We ran HSE on Y3Sb2S (P-3m1) and found that its electronic density of states near the Fermi level (within about 0.2 eV) is 0.257 states/eV per atom.

We ran r2SCAN+rVV10 on CdSn3O4 (Amm2) (+1% biaxial strain in the (001) plane) and found that its electronic density of states near the Fermi level (within about 0.2 eV) is 0.032 states/eV per atom.

We ran rev-vdW-DF2 on AgAl3 (P2/c) and found that its electronic density of states near the Fermi level (within about 0.2 eV) is 0.330 states/eV per atom.

We ran GGA-PBEsol on barium hexafluoroiridate(IV) (BaIrF6) (R-3m) ((11-20) biaxial strain, ε = +0.75%) and found that its electronic density of states near the Fermi level (within about 0.2 eV) is 0.935 states/eV per atom, its near-EF spin polarization is -98.05 %, its maximum local spin moment is 0.550 μ_B, its energy relative to the unstrained structure is 0.485 meV atom⁻¹ and its ⟨σ∥⟩ (tension positive) is 0.632 GPa.

We ran GGA-PBEsol on La3GaC (Pm-3m) and found that its electronic density of states near the Fermi level (within about 0.2 eV) is 0.789 states/eV per atom, its GH is 34.16 GPa, its E_VRH is 86.12 GPa, its stiffness matrix element C11 is 112.5 GPa, its stiffness matrix element C12 is 33.70 GPa and its stiffness matrix element C44 is 31.04 GPa.

We ran HSE on Ca2Ag3Ga (Cm) and found that its electronic density of states near the Fermi level (within about 0.2 eV) is 0.451 states/eV per atom.

We ran HSE on Ta3MoCo2 (Fmm2) and found that its electronic density of states near the Fermi level (within about 0.2 eV) is 0.604 states/eV per atom.

When Cu2ZnAsS4 (I-42m) is calculated with rev-vdW-DF2, the electronic density of states near the Fermi level (within about 0.2 eV) is 0.393 states/eV per atom.

When Pt2CuAl (Pmmm) is calculated with MS-B86bl, the electronic density of states near the Fermi level (within about 0.2 eV) is 0.245 states/eV per atom and the Fermi-surface average of vF is 8.347 10⁵ m/s.

We ran LDA on CaLaPd2As2 (P-3m1) (+3.6% uniaxial deformation along [11-20], cell otherwise fixed) and found that its electronic density of states near the Fermi level (within about 0.2 eV) is 0.403 states/eV per atom.

When Mo3S5Te (P3m1) is calculated with rVV10, the electronic density of states near the Fermi level (within about 0.2 eV) is 0.412 states/eV per atom, the GH is 27.33 GPa, the E_VRH is 69.60 GPa, the stiffness matrix element C11 is 163.0 GPa, the stiffness matrix element C12 is 14.22 GPa and the stiffness matrix element C13 is 27.62 GPa.

When CaCdCu4 (F-43m) is calculated with r²SCAN, the electronic density of states near the Fermi level (within about 0.2 eV) is 0.554 states/eV per atom, the directionally averaged bare plasma frequency is 5.672 eV and the bulk resistivity × MFP, directional mean is 9.840 10⁻¹⁶ Ω m².